Computed values

(11-20) As3Ga2In surface (P3m1, #156), slab thickness = 8.3 Å by DFT (PBE) -> ionization potential 4.96 eV
(11-20) Al2GaP3 surface (P3m1, #156), slab thickness = 7.7 Å by HSE06 hybrid DFT -> ionization potential 6.13 eV
galena (PbS), (001) face, slab thickness = 15.0 Å by r2SCAN meta-GGA -> ionization potential 4.54 eV [measured: PbS (Fm-3m): ionisation energy = 5 eV (photoemission threshold)]
(100) ordered Sc0.5In0.5N surface (C2/m, #12), slab thickness = 13.6 Å by DFT-LDA -> ionization potential 4.42 eV
4H-SnS2 (P63mc), sheet, 4 layers by PBE+D3(BJ) (remark: doubtful) -> ionization potential 6.60 eV [measured: SnS2 (P-3m1): ionisation energy = 6.54 eV]
GeSb2Te4 (R3m, #160), two-dimensional (2D) nanosheet, 1-layer-thick film by DFT-LDA (remark: doubtful) -> ionization potential 4.76 eV
(0001) beta-N4Si3 surface, slab thickness = 7.3 Å by HSE06 hybrid DFT -> ionization potential 6.63 eV
PbC2O4 (P-1), sheet, 1 layer by LAK -> ionization potential 6.14 eV
ordered PtS0.5Se1.5, two-dimensional (2D) nanosheet by r2SCAN meta-GGA (remark: doubtful) -> ionization potential 6.25 eV
(11-20) ordered InP0.5Sb0.5 surface (R3m, #160), slab thickness = 8.8 Å by RPBE -> ionization potential 4.63 eV
CdZnTe2 (P3m1), (11-20) surface, 11.0 Å film by r2SCAN+D3(BJ) -> ionization potential 5.54 eV
OPb (Pmn21, #31), two-dimensional (2D) nanosheet, 2 monolayers by r2SCAN+D3(BJ) -> ionization potential 4.82 eV
(010) ordered Ga0.5Al0.5As surface (Cm, #8), slab thickness = 6.0 Å by HSE06@PBE -> ionization potential 5.55 eV
O5Ta2, film, in (010) orientation,, ca. 13 Å thick by DFT (PBE) -> ionization potential 5.37 eV
(11-20) C2PbSi surface (P3m1, #156), slab thickness = 3.4 Å by PW91 -> ionization potential 4.82 eV
ordered Hf0.5Zr0.5O2 (C2/m, #12), two-dimensional (2D) nanosheet, 1-layer-thick film by rev-vdW-DF2 -> ionization potential 8.17 eV